ZrIn3 (I4/mmm) (+1.2% biaxial strain in the (001) plane) was studied in HSEsol, where its theoretical Eg equals 0.00 eV.

Within r2SCAN+D3(BJ), Sc3AsS2Se4 (Cm) (+1.5% uniaxial strain along [010]) is found to have a theoretical Eg of 1.08 eV.